Calculated properties

crystal; space group; theory; lifetime of electrons at 2 eV by G0W0 [fs]; inelastic mean free path of electrons at 2 eV by G0W0 [nm]; inelastic mean free path of electrons at 5 eV by G0W0 [nm]; lifetime of holes at 2 eV by G0W0 [fs]; inelastic mean free path of holes at 2 eV by G0W0 [nm]
CaCuSn; P6_3/mmc, #194; G0W0 from r2SCAN; 7.2; 4.2; 0.9; 4.5; 2.1